compound; space group; case; functional; band gap of the paramagnetic state from DMFT [eV]
VPdSi; Pnma; double counting: fixed, bands: r2scan, kelvin: 600; r2SCAN+DMFT at 600 K with a fixed double counting, paramagnetic; 0.0